{"formula": "HfMoS2Te2", "sg": "No. 187", "xc": "r²SCAN+rVV10", "shear modulus (Hill average) [GPa]": 23.70, "Young's modulus (Hill average) [GPa]": 59.72, "elastic constant C11 [GPa]": 139.9, "elastic constant C12 [GPa]": 45.43, "elastic constant C13 [GPa]": 11.84, "elastic constant C33 [GPa]": 38.89}
{"formula": "Mg3WAu12", "sg": "No. 123", "xc": "SevenNet-l3i5 (machine-learned potential)", "shear modulus (Hill average) [GPa]": 14.85, "Young's modulus (Hill average) [GPa]": 42.85, "elastic constant C11 [GPa]": 149.5, "elastic constant C12 [GPa]": 114.5, "elastic constant C13 [GPa]": 113.5, "elastic constant C33 [GPa]": 143.8}
{"formula": "Nb2MoCrN4", "sg": "No. 187", "xc": "SevenNet-l3i5 (machine-learned potential)", "shear modulus (Hill average) [GPa]": 43.18, "Young's modulus (Hill average) [GPa]": 123.5, "elastic constant C11 [GPa]": 376.5, "elastic constant C12 [GPa]": 197.2, "elastic constant C13 [GPa]": 268.2, "elastic constant C33 [GPa]": 529.9}
{"formula": "Hf2CoNiSi2Ge2", "sg": "No. 1", "case": "P1 chemical order, 50% hetero-pairs", "xc": "PET-OMat-S (machine-learned potential)", "shear modulus (Hill average) [GPa]": 37.59, "Young's modulus (Hill average) [GPa]": 103.5, "highest zone-centre vibration of the computed cell [cm⁻¹]": 363.7, "energy relative to the Pm order with 75% unlike pairs [meV/atom]": 7.511, "Poisson's ratio (Hill average)": 0.377, "longitudinal speed of sound in a polycrystal [km/s]": 4.495}
{"formula": "ScNbCoZn", "sg": "No. 99", "xc": "MACE-MPA-0 (machine-learned potential)", "shear modulus (Hill average) [GPa]": 31.48, "Young's modulus (Hill average) [GPa]": 86.75, "elastic constant C11 [GPa]": 143.1, "elastic constant C12 [GPa]": 108.8, "elastic constant C13 [GPa]": 106.8, "elastic constant C33 [GPa]": 135.9}
{"formula": "CrCo3Te4", "sg": "P-43m", "xc": "MACE-MPA-0 (machine-learned potential)", "shear modulus (Hill average) [GPa]": 20.94, "Young's modulus (Hill average) [GPa]": 52.11, "elastic constant C11 [GPa]": 59.30, "elastic constant C12 [GPa]": 21.24, "elastic constant C44 [GPa]": 22.33, "Poisson's ratio (Hill average)": 0.244}
{"formula": "Ti2NbAl5", "sg": "I4/mmm", "xc": "PET-OMAD-S (machine-learned potential)", "shear modulus (Hill average) [GPa]": 74.73, "Young's modulus (Hill average) [GPa]": 183.7, "elastic constant C11 [GPa]": 183.2, "elastic constant C12 [GPa]": 74.31, "elastic constant C13 [GPa]": 78.53, "elastic constant C33 [GPa]": 188.5}
{"formula": "La6O6SeS2", "sg": "No. 162", "case": "constrained to the Yb6O6SeS2 lattice", "xc": "MACE-MPA-0 (machine-learned potential)", "remark": "doubtful: it relaxed to a cell whose proportions differ from the given one's by over 8%", "shear modulus (Hill average) [GPa]": 49.28, "Young's modulus (Hill average) [GPa]": 132.9, "elastic constant C11 [GPa]": 225.8, "elastic constant C12 [GPa]": 151.5, "elastic constant C13 [GPa]": 91.28, "elastic constant C33 [GPa]": 207.6}
{"formula": "Zn2HgS2Te", "sg": "No. 8", "case": "constrained to the Cd2HgS2Te lattice", "xc": "PET-MAD-S 1.6 (machine-learned potential)", "shear modulus (Hill average) [GPa]": 20.23, "Young's modulus (Hill average) [GPa]": 48.20, "Poisson's ratio (Hill average)": 0.191, "longitudinal speed of sound in a polycrystal [km/s]": 3.233, "transverse speed of sound in a polycrystal [km/s]": 1.998, "elastic Debye temperature [K]": 214.6}
{"formula": "MnAu3Mg", "sg": "P21/m", "xc": "SevenNet-0 (machine-learned potential)", "shear modulus (Hill average) [GPa]": 17.50, "Young's modulus (Hill average) [GPa]": 49.66, "Poisson's ratio (Hill average)": 0.419, "longitudinal speed of sound in a polycrystal [km/s]": 3.139, "transverse speed of sound in a polycrystal [km/s]": 1.174, "elastic Debye temperature [K]": 152.7}
{"formula": "RbVN2", "sg": "No. 227", "case": "constrained to the CsVN2 lattice", "xc": "SG4", "shear modulus (Hill average) [GPa]": 37.26, "Young's modulus (Hill average) [GPa]": 99.55, "elastic constant C11 [GPa]": 131.9, "elastic constant C12 [GPa]": 85.64, "elastic constant C44 [GPa]": 51.25}
{"formula": "MgHg2S3", "sg": "No. 164", "xc": "PET-OMAD-S (machine-learned potential)", "shear modulus (Hill average) [GPa]": 13.34, "Young's modulus (Hill average) [GPa]": 37.75, "elastic constant C11 [GPa]": 111.1, "elastic constant C12 [GPa]": 54.16, "elastic constant C13 [GPa]": 54.72, "elastic constant C33 [GPa]": 111.6}
{"formula": "Ba2Cu2Cd2O5", "sg": "C2/m", "xc": "SevenNet-0 (machine-learned potential)", "shear modulus (Hill average) [GPa]": 25.22, "Young's modulus (Hill average) [GPa]": 68.30, "Poisson's ratio (Hill average)": 0.354, "longitudinal speed of sound in a polycrystal [km/s]": 4.094, "transverse speed of sound in a polycrystal [km/s]": 1.947, "elastic Debye temperature [K]": 258.6}
{"formula": "ordered Y3Sc0.5Ga0.5N4", "sg": "No. 10", "xc": "SevenNet-l3i5 (machine-learned potential)", "shear modulus (Hill average) [GPa]": 92.40, "Young's modulus (Hill average) [GPa]": 233.6, "Poisson's ratio (Hill average)": 0.264, "longitudinal speed of sound in a polycrystal [km/s]": 7.105, "transverse speed of sound in a polycrystal [km/s]": 4.021, "elastic Debye temperature [K]": 555.0}
{"formula": "Fe4Co3", "sg": "No. 139", "xc": "MEAM (force field)", "shear modulus (Hill average) [GPa]": 84.50, "Young's modulus (Hill average) [GPa]": 223.4, "elastic constant C11 [GPa]": 252.2, "elastic constant C12 [GPa]": 189.4, "elastic constant C13 [GPa]": 186.1, "elastic constant C33 [GPa]": 255.7}
{"formula": "MgBePb2P4", "sg": "No. 82", "xc": "PET-OMat-S (machine-learned potential)", "shear modulus (Hill average) [GPa]": 29.26, "Young's modulus (Hill average) [GPa]": 74.83, "elastic constant C11 [GPa]": 78.89, "elastic constant C12 [GPa]": 43.83, "elastic constant C13 [GPa]": 43.47, "elastic constant C33 [GPa]": 88.56}
{"formula": "AgCu4Sn", "sg": "No. 216", "xc": "SevenNet-l3i5 (machine-learned potential)", "shear modulus (Hill average) [GPa]": 25.11, "Young's modulus (Hill average) [GPa]": 70.22, "elastic constant C11 [GPa]": 137.2, "elastic constant C12 [GPa]": 103.8, "elastic constant C44 [GPa]": 33.01, "Poisson's ratio (Hill average)": 0.398}
{"formula": "Ti5Fe3", "sg": "No. 65", "xc": "PBEsol", "shear modulus (Hill average) [GPa]": 50.36, "Young's modulus (Hill average) [GPa]": 137.9, "Poisson's ratio (Hill average)": 0.369, "longitudinal speed of sound in a polycrystal [km/s]": 6.166, "transverse speed of sound in a polycrystal [km/s]": 2.812, "elastic Debye temperature [K]": 398.7}
{"formula": "HfVSi", "sg": "No. 189", "xc": "PET-OMat-S (machine-learned potential)", "shear modulus (Hill average) [GPa]": 81.00, "Young's modulus (Hill average) [GPa]": 208.2, "elastic constant C11 [GPa]": 254.9, "elastic constant C12 [GPa]": 109.0, "elastic constant C13 [GPa]": 126.3, "elastic constant C33 [GPa]": 219.1}
{"formula": "CdGeBr4", "sg": "No. 12", "xc": "BEEF-vdW", "shear modulus (Hill average) [GPa]": 6.77, "Young's modulus (Hill average) [GPa]": 17.55, "Poisson's ratio (Hill average)": 0.297}
{"formula": "FePt3Ni3", "sg": "No. 160", "xc": "PET-OMat-S (machine-learned potential)", "shear modulus (Hill average) [GPa]": 81.28, "Young's modulus (Hill average) [GPa]": 215.7, "elastic constant C11 [GPa]": 348.8, "elastic constant C12 [GPa]": 155.9, "elastic constant C13 [GPa]": 133.3, "elastic constant C33 [GPa]": 331.5}
{"formula": "EuNi2In2", "sg": "No. 12", "xc": "PET-OMat-S (machine-learned potential)", "shear modulus (Hill average) [GPa]": 24.32, "Young's modulus (Hill average) [GPa]": 64.53, "Poisson's ratio (Hill average)": 0.327, "longitudinal speed of sound in a polycrystal [km/s]": 3.449, "transverse speed of sound in a polycrystal [km/s]": 1.749, "elastic Debye temperature [K]": 212.1}
{"formula": "AuCu4In3", "sg": "No. 156", "xc": "PET-OMat-S (machine-learned potential)", "shear modulus (Hill average) [GPa]": 13.27, "Young's modulus (Hill average) [GPa]": 37.65, "elastic constant C11 [GPa]": 96.10, "elastic constant C12 [GPa]": 78.24, "elastic constant C13 [GPa]": 53.45, "elastic constant C33 [GPa]": 131.1}
{"formula": "FeCoCl3I", "sg": "No. 1", "xc": "PET-OMat-S (machine-learned potential)", "shear modulus (Hill average) [GPa]": 3.81, "Young's modulus (Hill average) [GPa]": 9.23, "Poisson's ratio (Hill average)": 0.211, "longitudinal speed of sound in a polycrystal [km/s]": 1.882, "transverse speed of sound in a polycrystal [km/s]": 1.139, "elastic Debye temperature [K]": 117.1}
{"formula": "Ru4AuGa5", "sg": "No. 123", "xc": "PET-MAD-S 1.6 (machine-learned potential)", "shear modulus (Hill average) [GPa]": 65.44, "Young's modulus (Hill average) [GPa]": 173.6, "elastic constant C11 [GPa]": 266.0, "elastic constant C12 [GPa]": 114.2, "elastic constant C13 [GPa]": 113.9, "elastic constant C33 [GPa]": 286.9}
{"formula": "Hf2Fe6B", "sg": "Fm-3m", "xc": "PET-OMat-S (machine-learned potential)", "shear modulus (Hill average) [GPa]": 19.96, "Young's modulus (Hill average) [GPa]": 57.40, "elastic constant C11 [GPa]": 157.8, "elastic constant C12 [GPa]": 152.2, "elastic constant C44 [GPa]": 53.91, "Poisson's ratio (Hill average)": 0.438}
{"formula": "Ag7Cu", "sg": "No. 69", "xc": "PET-OMat-S (machine-learned potential)", "shear modulus (Hill average) [GPa]": 18.09, "Young's modulus (Hill average) [GPa]": 50.81, "Poisson's ratio (Hill average)": 0.405, "longitudinal speed of sound in a polycrystal [km/s]": 3.374, "transverse speed of sound in a polycrystal [km/s]": 1.350, "elastic Debye temperature [K]": 176.6}
{"formula": "Pd3Cu2In2", "sg": "No. 12", "xc": "PET-OMat-S (machine-learned potential)", "shear modulus (Hill average) [GPa]": 31.34, "Young's modulus (Hill average) [GPa]": 86.82, "Poisson's ratio (Hill average)": 0.385, "longitudinal speed of sound in a polycrystal [km/s]": 4.083, "transverse speed of sound in a polycrystal [km/s]": 1.764, "elastic Debye temperature [K]": 235.9}
{"formula": "Rb3Ag3As2", "sg": "No. 166", "xc": "PET-OMat-S (machine-learned potential)", "shear modulus (Hill average) [GPa]": 6.44, "Young's modulus (Hill average) [GPa]": 17.32, "elastic constant C11 [GPa]": 27.52, "elastic constant C12 [GPa]": 8.74, "elastic constant C13 [GPa]": 15.89, "elastic constant C33 [GPa]": 37.11}
{"formula": "SiO2", "sg": "P-3m1", "xc": "rVV10", "shear modulus (Hill average) [GPa]": 55.08, "Young's modulus (Hill average) [GPa]": 137.5, "elastic constant C11 [GPa]": 471.5, "elastic constant C12 [GPa]": 115.9, "elastic constant C13 [GPa]": 8.95, "lab value": "SiO2 (amorphous, fused quartz): shear modulus = 31.2 GPa (298 K); SiO2 (amorphous, fused silica): Young's modulus = 72 GPa (298 K)"}
{"formula": "ScAg2AsS4", "sg": "No. 10", "xc": "PBEsol", "shear modulus (Hill average) [GPa]": 23.52, "Young's modulus (Hill average) [GPa]": 64.71, "median energy of the optical transitions [eV]": 2.562, "Poisson's ratio (Hill average)": 0.376, "longitudinal speed of sound in a polycrystal [km/s]": 4.744, "transverse speed of sound in a polycrystal [km/s]": 2.117}
{"formula": "Pd5Ni", "sg": "No. 189", "xc": "EAM (force field)", "shear modulus (Hill average) [GPa]": 49.99, "Young's modulus (Hill average) [GPa]": 137.7, "elastic constant C11 [GPa]": 272.3, "elastic constant C12 [GPa]": 168.6, "elastic constant C13 [GPa]": 129.9, "elastic constant C33 [GPa]": 284.0}